a-ZrO2–Sb3Sr interface by r²SCAN with HSE06 band edges (remark: a learned potential made the glass; doubtful) → hole barrier 4.083 eV
HfSe2(0001) [P-3m1] on a DyNiSb(100) [F-43m] substrate by r²SCAN+rVV10 with HSE06 band edges (remark: 4f levels left out) → valence offset (film less substrate) -0.54 eV, conduction offset (film less substrate) 0.03 eV